First-principles data

Compound  Symmetry  System  Functional  Remark  Result
rhombohedral Sr₂CuO₂Br  R3̄m  oxygen on the bromine site, Δμ at the growth limit of lowest defect ΔH_f  r²SCAN with HSE06 band edges  further charges may be stable  formation energy ΔE_f with the Fermi level at the center of the bandgap 1.63 eV
hexagonal lanthanum oxide  -  germanium atom occupying a lanthanum lattice site adjacent to an yttrium atom occupying a lanthanum lattice site  DFT (r2SCAN)  the host may rearrange around Ge_La–Y_La(-3)  E_bind (positive if bound) for Ge_La′′′ + Y_La× ⇌ (Ge_La-Y_La)′′′ 0.15 eV
monoclinic BaSrMgSi₂O₇  P2₁  lithium atom occupying a magnesium lattice site  r²SCAN with HSE06 band edges  further charges may be stable  unpaired electron number in the q = 0 state 1; unpaired electron number in the q = -1 state 0.00
orthorhombic Zn₂AlO₂N  Cmc2₁  aluminum monovacancy  r²SCAN with HSE06 band edges  further charges may be stable  full width at half maximum of the emission band at 300 K for hole capture at charge -1 0.43 eV
rhombohedral Co₃TeO₈  R3̄m  -  r²SCAN+U+rVV10  -  Co–O nearest-neighbor distance 1.87 angstrom; Te–O nearest-neighbor distance 1.94 angstrom
orthorhombic ZrMnIr(101)  Imma  terminated by half a plane of Zr over Mn and, on the other side, terminated by half a plane of Zr over MnIr₂  DFT (r2SCAN)  -  average surface energy 2.30 J/m2; tensile surface stress averaged over both faces and all in-plane directions 0.7 N/m
hexagonal diplatinum silicide(101̄0)  -  terminated by Pt over Si  DFT (r2SCAN)  -  isotropic part of the surface stress tensor (positive for tension) 2.4 N/m
fischesserite Ag₃AuSe₂  -  arsenic atom occupying a selenium lattice site  r²SCAN with HSE06 band edges  -  (0/1-) acceptor level above the valence band 0.16 eV; (0/1-) acceptor level below the conduction band 0.73 eV
WMoSe4  P-3m1  Mo vacancy  r²SCAN+rVV10 with HSE06 band edges  further charges may be stable  (0/1-) acceptor level above the valence band 0.33 eV; (0/1-) acceptor level below the conduction band 1.05 eV; (1-/4-) transition level above the valence band 0.71 eV; (1-/4-) transition level below the conduction band 0.67 eV
Ir3Se8  R-3  (10-11) surface, ending in 2 Se over Ir  DFT (r2SCAN)  -  work function Φ 5.36 eV
Ba2SrSb2  P21/c  (100) surface, ending in Ba over Sb, from the bulk band edges  r²SCAN+rVV10  -  IP 3.54 eV
orthorhombic YCuO₃(100)  Pnma  terminated by 2 O over Y  DFT (r2SCAN)  -  Δz of surface O (positive away from the slab center) -0.12 angstrom
alpha-alumina  -  beryllium atom occupying an aluminum lattice site  hybrid DFT (HSE06)  -  net spin magnetic moment m_s at defect charge +1 2 μB; net spin magnetic moment m_s at defect charge 0 1 μB; net spin magnetic moment m_s at defect charge -1 0 μB
monoclinic SrNb₂O₆ (strontium metaniobate)  P2₁/c  oxygen self-interstitial  r²SCAN with HSE06 band edges  further charges may be stable  unpaired electron number in the q = +3 state 1; unpaired electron number in the q = +2 state 0.00; unpaired electron number in the q = 0 state 0.00; unpaired electron number in the q = -2 state 0.00
tetragonal MnFe₂AuN(100)  P4/mmm  terminated by FeAu over MnFeN and, on the other side, terminated by MnFeN over FeAu  DFT (r2SCAN)  -  average surface energy 1.62 J/m2; tensile surface stress averaged over both faces and all in-plane directions 2.4 N/m
orthorhombic HgZn₃S₄(010)  Pmn2₁  terminated by HgZnS over S, from the bulk band edges  DFT (r2SCAN)  -  IP 6.13 eV
delta′-niobium nitride(101̄0)  P6₃/mmc  terminated by Nb over 2 N  DFT (r2SCAN)  -  Δz of surface Nb (positive away from the slab center) -0.19 angstrom
tetragonal KAgO  I4/mmm  nitrogen atom occupying an oxygen lattice site  r²SCAN with HSE06 band edges  -  zero-phonon line (ZPL) for hole capture at q = -1 2.42 eV; d_FC (hole capture, initial charge state -1) 0.34 eV; avg. phonon energy (h⁺ capture at q = -1) 43 meV; lower bound on the electron–phonon coupling strength (Huang–Rhys S) for hole capture at defect charge -1 7.9; classical energy barrier for hole capture by multiphonon emission at charge -1 3.17 eV; PL band maximum ħω_max for radiative capture of a VBM hole in charge state -1 2.08 eV
orthorhombic Cd₃TeS₂  Fdd2  sulfur on the tellurium site, Δμ at the growth limit of lowest defect ΔH_f  r²SCAN+rVV10 with HSE06 band edges  -  ΔE_f(q = 0) with the Fermi energy at the VBM -0.04 eV
monoclinic InCr₅Se₈(401̄)  Cm  terminated by Se over Cr, Se, 2 Se, Cr and In and, on the other side, terminated by 2 Se over Cr and CrSe  DFT (r2SCAN)  -  average surface energy 0.47 J/m2; tensile surface stress averaged over both faces and all in-plane directions 0.4 N/m
tetragonal Ta₃W(110)  P4/mmm  terminated by TaW over 2 Ta  DFT (r2SCAN)  -  work function Φ 3.85 eV
cubic Sc₃In  -  In_Sc + Sc_In antisite pair, charge: 0  DFT (r2SCAN)  -  formation energy of a close antisite pair 1.90 eV
Ba2Y(CO3)2F3  Pbcn  O vacancy, site 8d at 0.2 0.12 0.86  r²SCAN with HSE06 band edges  further charges may be stable  zero-phonon energy for electron capture at a centre of charge +1 4.41 eV; E_rel (e⁻ capture at q = +1) 1.91 eV; mean phonon energy E_ph for capture of an electron by the +1 charge state 101 meV; classical activation energy for non-radiative electron capture by a centre of charge +1 0.82 eV; emission peak energy for radiative electron capture in charge state +1 2.51 eV; emission bandwidth at 300 K for electron capture by a center of charge +1 1.06 eV
tetragonal Ti₂Ni₂AlBi  I4̄2d  titanium monovacancy  r²SCAN with HSE06 band edges  further charges may be stable  unpaired electron number in the q = +2 state 0.00; unpaired electron number in the q = 0 state 2; unpaired electron number in the q = -1 state 1; unpaired electron number in the q = -3 state 1
orthorhombic TaSe₅(021)  Cmcm  terminated by Se over Se and Se  r²SCAN+rVV10  -  isotropic part of the surface stress tensor (positive for tension) -0.2 N/m
monoclinic CsCeF₅(101̄)  P2₁/c  terminated by 3 F over 2 F, F, CsCeF₃, Cs₂Ce₂F₂, CsCeF₃, F, 2 F and 2 F  DFT (r2SCAN)  -  E_surf 0.29 J/m2
chalcopyrite BeSiP₂(101)  -  terminated by half a plane of P over Be, from the bulk band edges  hybrid DFT (HSE06)  -  IP 5.53 eV
cubic aluminum arsenide  -  oxygen atom occupying an arsenic lattice site adjacent to an arsenic monovacancy  hybrid DFT (HSE06)  the host may rearrange around O_As–v_As(-1); O_As–v_As can rearrange into a lower defect  E_bind (positive if bound) for O_As× + V_As′ ⇌ (O_As-V_As)′ 1.20 eV
CaY2Se2S2  P2/m  (001) surface, ending in half a plane of Ca over Se  r²SCAN+rVV10  -  isotropic part of the surface stress tensor (positive for tension) -0.4 N/m
orthorhombic SbO₂ (antimony tetroxide)  Pnna  (011) facet, terminated by 0.5 O (out of 2 O) over half a plane of Sb, 1.5 O (out of 2 O) and Sb, from the bulk band edges  DFT (r2SCAN)  -  CBM depth below vacuum 5.24 eV
Mn2Ir  Cmcm  (131) surface, ending in Mn2Ir over Mn2Ir  DFT (r2SCAN)  -  work function Φ 4.73 eV
PrRh2P2  P4/nmm  (001) surface, ending in Pr over Rh and, on the other side, ending in P over 2 Rh  DFT (r2SCAN)  -  average surface energy 1.65 J/m2; tensile surface stress averaged over both faces and all in-plane directions -0.8 N/m